Simulation summary

Within r2SCAN, SnSi₅C₄Ge₂ (Pm, monoclinic) is found to have a near-Fermi-level density of states (DOS, window half-width ≈ 0.4 eV) of 0.150 states/eV per atom.
A neutral Mo vacancy (site 2 of 2) in W5Mo3 (P4/mmm) (32-atom cell) was studied in HSE06, where its near-Fermi-level density of states (DOS, window half-width ≈ 0.4 eV) equals 0.432 states/eV per atom.
Within r2SCAN, Cd_Zn (6-fold site) in NiZn₂O₄ (Imma, orthorhombic) (1 out of 8) is found to have a near-Fermi-level density of states (DOS, window half-width ≈ 0.4 eV) of 0.312 states/eV per atom, an electron spin polarization in an energy window around EF of 23.89 % and a largest atomic spin magnetic moment of 0.189 Bohr magnetons.
Within r2SCAN, LaY₃AgAu (I4/mmm, tetragonal) is found to have a near-Fermi-level density of states (DOS, window half-width ≈ 0.4 eV) of 0.994 states/eV per atom, a Voigt–Reuss–Hill shear modulus of 25.17 GPa, a VRH-averaged elastic modulus E of 64.90 GPa, a Γ-point frequency of the computational cell's topmost phonon branch of 151.2 1/cm, an energy relative to the composition-weighted average of LaY₃Ag₂ and LaY₃Au₂ in their P4/mmm forms of -2.561 meV per atom and a Hill-averaged Poisson ratio of 0.289.
Oᵢ[0] in Mg₁₄NbGa (P6̄m2, hexagonal) (32-atom supercell) was studied in HSE06, where its near-Fermi-level density of states (DOS, window half-width ≈ 0.4 eV) equals 0.321 states/eV per atom.
PuWC2 (Pnma) was studied in LDA, where its near-Fermi-level density of states (DOS, window half-width ≈ 0.4 eV) equals 1.347 states/eV per atom and its largest atomic spin magnetic moment equals 3.895 Bohr magnetons.
Within HSE06, Sn_Al in Mn₄AlGe (Pmc2₁, orthorhombic) (1 out of 4) (remark: doubtful: it relaxed to a cell whose proportions differ from the given one's by over 8%) is found to have a near-Fermi-level density of states (DOS, window half-width ≈ 0.4 eV) of 0.331 states/eV per atom, an electron spin polarization in an energy window around EF of -22.52 %, a total spin moment per cell of 63.83 Bohr magnetons and a largest atomic spin magnetic moment of 4.212 Bohr magnetons.
Within HSE06, WPO₅ (C2/c, monoclinic) is found to have a near-Fermi-level density of states (DOS, window half-width ≈ 0.4 eV) of 0.258 states/eV per atom.
Ni substituting for Fe (9-fold site) in HfFe5B2 (Immm) (1 in 15) was studied in r²SCAN+rVV10, where its near-Fermi-level density of states (DOS, window half-width ≈ 0.4 eV) equals 0.457 states/eV per atom, its electron spin polarization in an energy window around EF equals -17.40 %, its total spin moment per cell equals 30.43 Bohr magnetons and its largest atomic spin magnetic moment equals 2.441 Bohr magnetons.
Within PBEsol, Cd substituting for Ca in Ca3InO (Pm-3m) (1 in 21) is found to have a near-Fermi-level density of states (DOS, window half-width ≈ 0.4 eV) of 0.465 states/eV per atom.
Within HSE06, Al_Ga (site 2 of 2) in Sc₉Ga₃O₂ (P3̄m1, trigonal) (1 out of 6) is found to have a near-Fermi-level density of states (DOS, window half-width ≈ 0.4 eV) of 0.710 states/eV per atom.
Within r²SCAN-L, a neutral Au-on-In antisite in InAu2Sb (P-6m2) (32-atom cell) is found to have a near-Fermi-level density of states (DOS, window half-width ≈ 0.4 eV) of 0.327 states/eV per atom.